## monoclinic HfO$_2$, (Vac$_{Hf}$ + W$_{Hf}$) complex, charge -3, spin 1/2, about C1 symmetry, nucleus: Hf with 7 O at 2.06 to 2.25 Å, 3.48 Å from the atom with the most spin
DD-PBE0 on HSE06 geometries results
remark: hardly checked against measurements for such a metal; the isotropic part lacks core polarization
A$_{iso}$(¹⁷⁷Hf): 9.27 MHz
axial part (A∥ − A$_{iso}$)/2 of the ¹⁷⁷Hf hyperfine tensor: -0.21 MHz